DFT results

hybrid DFT (HSE06) predicts that InAu2Ca (#139) has a calculated electronic band gap of 0.0 eV.